1. clean GaN(10-10), neutral Mg atom on Ga's site, 1.32 nm² cell: r2SCAN+rVV10 (remark: a carrier lies partly on the slab's underside) Bader charge of the Mg atom (in the top atomic layer) 1.70 e, Bader charge of the Mg atom (in the second atomic layer) 1.70 e, Bader charge of the Mg atom (in the third atomic layer) 1.69 e, Bader charge of the Mg atom (in the fourth atomic layer) 1.69 e, Bader charge of the Mg atom (in the sixth atomic layer) 1.69 e
2. Ru2Al3 (space group I4/mmm), O trapped at a vacancy of Al, the lowest of the inequivalent Al sites: DFT (r2SCAN) (remark: not checked against measurements) log10 of the vacancies per host atom needed to trap half of the O (100 °C) -16.9, log10 of the vacancies per host atom needed to trap half of the O (400 °C) -9.6, log10 of the vacancies per host atom needed to trap half of the O (800 °C) -6.2
3. gaseous WH5, name: tungsten pentahydride: r2SCAN-D4//ωB97X-D3(BJ) (remark: not checked against measurements) vertical ionization energy 8.79 eV, adiabatic ionization energy (the cation is rearranged) 8.57 eV, vertical electron affinity 0.94 eV, adiabatic electron affinity 1.30 eV, anion vertical detachment energy 2.71 eV
4. rock-salt TiC (space group Fm-3m), V_C-mediated N_C diffusion, path: the lowest for long-range travel: DFT (r2SCAN) (remark: a rival form or path lies close; not checked against measurements) migration volume (positive if pressure raises the barrier) 8.3 Å³, slope of the migration barrier with tensile biaxial strain in the (001) plane (minimum over orientations) -312 meV/%, slope of the migration barrier with tensile biaxial strain in the (001) plane (maximum over orientations) -153 meV/%, slope of the migration barrier with tensile strain under uniaxial stress along [100] (minimum over orientations) -125 meV/%, slope of the migration barrier with tensile strain under uniaxial stress along [100] (maximum over orientations) 2 meV/%
5. H-containing amorphous SiBCN (8 at.% H, simulated as Si₂₈B₂₄N₅₄C₈H₁₀), one Ne atom, at one cell's bottleneck, in a ring of 4 Si, 3 B and 7 N atoms, centred 1.85 Å from the nearest atom of the undisturbed glass, closest contact Ne to N 2.25 Å: transition-state theory on r2SCAN+rVV10 (remark: not checked against measurements; the glass is a bond-switching model; uncertain by an order of magnitude or more; a real film may be far more permeable) log10 of the permeability in mol/(m s Pa) (that cell's, dilute gas, 25 °C) -41.3, log10 of the permeability in mol/(m s Pa) (that cell's, dilute gas, 200 °C) -31.3, log10 of the permeability in mol/(m s Pa) (that cell's, dilute gas, 400 °C) -26.2
6. amorphous InGaZnO4 (cooled at 3 K/ps), O atom (bonded to 1 In and 2 Ga; 2.59 Å from the defect) at an O vacancy holding one H (charge -1; as H on metal; the missing O was bonded to 2 Ga and 2 Zn; nearest metals Zn at 1.3 Å, Zn at 1.6 Å, Ga at 2.3 Å, In at 2.8 Å and Ga at 3.2 Å): LAK on r2SCAN geometries (remark: such values missed their lab check; a learned potential made the glass; it may ionize in a larger cell; metals trap two of the electrons, and in HSE06 such forms are almost never as stable as charge +1) quadrupole coupling C_Q of ¹⁷O 4.58 MHz
7. clean monoclinic HfO₂(-111) surface, one impact of a neutral 5 eV H atom, incident along the normal, aimed at a point 0.1 Å from the highest Hf atom, on a line that passes 1.69 Å from O at the top and 0.10 Å from Hf 0.9 Å below the top, slab at 0 K: r2SCAN molecular dynamics (remark: not checked against measurements; one trajectory, not a mean) exit angle of the reflected H (from the normal) 15 degrees, scattering angle of the reflected H (from its incident direction) 165 degrees
8. Sc-doped wurtzite AlN with Sc on 41.7% of cation sites, filling adjacent (0001) planes one after another, stress-free, Al28Sc20N48 cell, single domain: hybrid DFT (HSE06) piezoelectric constant e33 1.73 C/m², piezoelectric constant e31 -0.54 C/m², piezoelectric constant e15 -0.32 C/m², piezoelectric constant e31,f of a clamped film -1.47 C/m²
9. single gas-phase pair of neutral Cd and I atoms, lowest electronic state found, head-on collision, by centre-of-mass energy: scalar-relativistic Hartree-Fock (remark: not checked against measurements) distance of closest approach (at 1 eV) 2.181 Å, distance of closest approach (at 3 eV) 2.045 Å, distance of closest approach (at 10 eV) 1.810 Å, distance of closest approach (at 30 eV) 1.545 Å, distance of closest approach (at 100 eV) 1.250 Å, distance of closest approach (at 300 eV) 1.000 Å
10. removal of one hydrogen atom from an isolated ScH₂(OH) molecule to leave ScH(OH): r2SCAN-D4//ωB97X-D3(BJ) (remark: not checked against measurements) bond dissociation energy at 0 K 2.96 eV
11. gas-phase ion-pair formation e⁻ + GeMe3(OCH2CF3) → GeMe2(OCH2CF3)⁺ + CH3⁻ + e⁻: ωB97M-V//ωB97X-D3(BJ) (remark: not checked against measurements) thermochemical threshold energy at 0 K 9.76 eV
12. gas-phase dissociation Ta(allyl)Cl4 → Ta(allyl)Cl3 + Cl: PBE0-D3(BJ)//ωB97X-D3(BJ) (remark: not checked against measurements) bond dissociation energy at 0 K 3.27 eV
13. amorphous Al2O3 with 7.2 F per nm², surface O atom (bonded to 3 Al; 3.7 Å below the adsorbate-free surface's top heavy atom) beside intact adsorbed AlMe3, coverage 0.90 per nm²: r2SCAN on r2SCAN+rVV10 geometries (remark: one small patch, and a learned potential made the glass; the surface is metastable, as it has a lower form; partly dissociated, with a bond stretched by over 18%; at best metastable, as a reacted form is lower; a bond of the surface opens) Bader charge of O (ground state) -1.66 e, Bader charge of O (with the core hole, counting its charge) -0.95 e
14. c-Si, aluminum–carbon complex (Al_Si–C_Si), in its lowest form at each charge: DD-r2SCAN lowest principal value of the elastic dipole (positive if it expands the crystal) (charge -1, Fermi level at the valence band top) -12.9 eV, middle principal value of the elastic dipole (positive if it expands the crystal) (charge -1, Fermi level at the valence band top) -12.9 eV, highest principal value of the elastic dipole (positive if it expands the crystal) (charge -1, Fermi level at the valence band top) -11.7 eV
15. aqueous Si-H hydrolysis of the SiGe model cluster Si(GeH₃)₂F-H by H2O, 3 further explicit waters, in pure water, associative path: r2SCAN-D4/SMD//B3LYP-D4 (remark: this method missed its lab check; the change with temperature is unreliable) log10 of the Eyring rate per bond in s⁻¹ (80 °C, in pure water) 2.7, log10 of the Eyring rate per bond in s⁻¹ (160 °C, in pure water) 2.9
16. amorphous In-Ga oxide (In:Ga = 1:1), O atom (bonded to 1 In and 2 Ga; 3.10 Å from the defect) at interstitial H (charge +1; as a hydroxyl; nearest metals In at 2.7 Å, Ga at 2.7 Å, In at 2.7 Å, Ga at 2.8 Å and In at 2.9 Å): DFT (r2SCAN) (remark: not checked against measurements; a learned potential made the glass; includes a lasting rearrangement of the glass; without the cell's charged background, about 0.2 eV higher per unit of positive charge; with the core hole its sign may differ) initial-state O 1s binding-energy shift (relative to its element's mean in the defect-free film) -0.29 eV, initial-state O 1s binding-energy shift (relative to the same atom without the defect) -0.34 eV
17. gas-phase reaction ZnHCl → Zn + HCl: ωB97M-V//PBE0-D3(BJ) (remark: not checked against measurements) reaction enthalpy at 298 K 116.7 kJ/mol, Gibbs energy of reaction at 298 K and 1 bar 86 kJ/mol, Gibbs energy of reaction at 500 K and 1 bar 65 kJ/mol, Gibbs energy of reaction at 700 K and 1 bar 44 kJ/mol
18. gas-phase formation of TaClF₄ and HF from TaF₅ and HCl by protonolysis: r2SCAN-D4//ωB97X-D3(BJ) (remark: the same calculation in ωB97M-V missed its lab check on transition metals' reaction enthalpies) reaction enthalpy at 298 K 33.4 kJ/mol
19. gas-phase DEA reaction AlOCl + e⁻ → AlO + Cl⁻: B2GP-PLYP-D3(BJ)//ωB97X-D3(BJ) (remark: not checked against measurements) thermochemical threshold energy at 0 K 0.99 eV
20. hydrogenated amorphous silicon carbonitride (SiCN:H) with 39% H (modelled as Si36N22C28H54), reaction Si-N + HCl → Si-Cl + H-N of one molecule with one Si-N bond, at one 1.77 Å bond picked as typical, with the attacked Si bonded to 3 N and 1 C, and the leaving N to 3 Si at angles of 118° and 122° to the bond: PBE0-D3(BJ) on r2SCAN+rVV10 geometries (remark: the glass is a bond-switching model) calculated gap of the cell at Γ (before the molecule comes) 5.49 eV, calculated gap of the cell at Γ (in the product) 5.67 eV
21. I⁻ + Ir channel in DEA to gaseous IrI: ωB97M-V//ωB97X-D3(BJ) (remark: not checked against measurements) thermochemical threshold energy at 0 K -0.35 eV
22. a-In-Zn-O (cation ratio In:Zn = 2:1), In atom (bonded to 5 O; 3.60 Å from the defect) at an O vacancy holding two H (charge 0; as two H on metals; the missing O was bonded to 4 In; nearest metals In at 2.1 Å, In at 2.2 Å, In at 2.7 Å, In at 3.0 Å and In at 3.5 Å): DFT (r2SCAN) (remark: not checked against measurements; a learned potential made the glass; the structure isn't a minimum in HSE06; with the core hole its sign may differ) initial-state In 1s binding-energy shift (relative to its element's mean in the defect-free film) 0.25 eV, initial-state In 1s binding-energy shift (relative to the same atom without the defect) 0.13 eV
23. substrate-free 1L 2H-MoTe₂ with one Hf adatom: rev-vdW-DF2 (remark: such values missed their lab check) transition level above valence band (+2/+1) -0.49 eV, transition level below conduction band (+2/+1) 1.60 eV, transition level relative to the vacuum level (+2/+1) -5.57 eV
24. non-crystalline In–Ga–Zn oxide with [In]:[Ga]:[Zn] = 5:1:3, O atom (bonded to 3 In and 1 Zn; to 3 In without the defect; 3.73 Å from the defect) at an O vacancy holding one H (charge -1; as H on metal; the missing O was bonded to 3 In and 1 Zn; nearest metals In at 1.7 Å, Zn at 2.1 Å, In at 2.5 Å, In at 2.6 Å and In at 3.4 Å): HSE06 on r2SCAN geometries (remark: such values missed their lab check; a learned potential made the glass; it may ionize in a larger cell; metals trap two of the electrons, and in HSE06 such forms are almost never as stable as charge +1) quadrupole coupling C_Q of ¹⁷O 2.55 MHz
25. an O vacancy in amorphous Ga-Zn oxide (Ga:Zn = 1:1), 162-atom sample no. 5: DD-PBE0 (remark: a learned potential made the glass; not checked against measurements; corrected for the glass's own relaxation) transition level below conduction band (+2/0, between each charge's most stable site) 0.69 eV
26. (100) face of MgO with no preadsorbed species, etch step *Mg + *OH + HCl(g) → *Mg-Cl + H2O(g) (HCl turning OH into H2O; once the site has reacted with 1 HCl), 1.41 nm² cell: r2SCAN+rVV10 (remark: not checked against measurements) adsorption energy before reaction (negative if bound) -0.77 eV, reaction energy (from the separated reactants to the separated products) 0.58 eV
27. Cu (fcc) sigma-9 (114)[1-10] symmetric tilt boundary containing S, one solute atom per 1.08 nm²: DFT (PBEsol) (remark: the same calculation in r2SCAN missed its lab check) segregation energy from a substitutional site in bulk Cu (negative if bound) (most stable site) -0.49 eV
28. layered hexagonal (held flat) GaN with Sc on 37.5% of the cation sites, stress-free, one quasi-random Ga30Sc18N48 cell: DFT (r2SCAN) (remark: not checked against measurements) energy relative to the wurtzite phase 178.3 meV per formula unit
29. gas-phase dissociative electron attachment e⁻ + TaCl3(OEt) → TaCl2(OEt) + Cl⁻: B2GP-PLYP-D3(BJ)//ωB97X-D3(BJ) (remark: not checked against measurements) thermochemical threshold energy at 0 K 0.82 eV
30. OH/NH-covered β-Si₃N₄(0001), with 6.0 OH nm⁻² and 6.0 NH nm⁻², reaction O-H* + Ru(tmm)(CO)3 → O-Ru(CO)3(tmm·H)* (Ru(tmm)(CO)3 = tricarbonyl(trimethylenemethane)ruthenium) at a full inhibitor layer of bis(dimethylamino)dimethylsilane (bound by SiMe2(NMe2)2 + H* → SiC4H12N* + C2H7N; 2.0 per nm²), less one molecule per cell,, 1.50 nm² cell, gas at 10 Pa: transition-state theory on HSE06-D3(BJ)//r2SCAN+rVV10 (remark: not checked against measurements; the product can fall back, so it assumes a further step that takes 1 s; the slab has a lower form; with estimated vibrations) log10 of the net rate per site in s⁻¹, ignoring competing reactions (150 °C) -10.2, log10 of the net rate per site in s⁻¹, ignoring competing reactions (250 °C) -10.8, log10 of the net rate per site in s⁻¹, ignoring competing reactions (350 °C) -11.4
31. non-crystalline In–Ga–Zn oxide with [In]:[Ga]:[Zn] = 3:1:2, O atom (neighbours In at 2.06 Å (which has 4 O), In at 2.07 Å (5 O), In at 2.17 Å (5 O); 2.08 Å from the defect) at an O vacancy (charge +2; the missing O was bonded to 2 In and 1 Ga; nearest metals In at 2.3 Å, In at 2.4 Å, Ga at 2.6 Å, Zn at 3.4 Å and Ga at 3.5 Å): r2SCAN with a full core hole (remark: such values missed their lab check; a learned potential made the glass) shift of the onset of the O K-edge absorption (relative to the same atom without the defect) -0.76 eV, shift of the centroid of the O K-edge absorption (relative to the same atom without the defect) 0.12 eV
32. amorphous SiO₂ with 4.1×10¹⁴ OH/cm², reaction [C4H7O2]* + Mo(CO)6 → [C4H7O2]Mo(CO)5* + CO at a full inhibitor layer of butanoic acid (bound by nPrCOOH + OH* → C4H7O2* + H2O; 3.4 per nm²), less one molecule per cell,, 1.45 nm² cell, gas at 10 Pa: transition-state theory on r2SCAN+rVV10 (remark: not checked against measurements; a higher saddle may lie on the way; an unconfirmed saddle; one patch of a glass that a learned potential made; the slab has a lower form; with estimated vibrations) log10 of the net rate per site in s⁻¹, ignoring competing reactions (150 °C) -6.9, log10 of the net rate per site in s⁻¹, ignoring competing reactions (250 °C) -5.5, log10 of the net rate per site in s⁻¹, ignoring competing reactions (350 °C) -4.5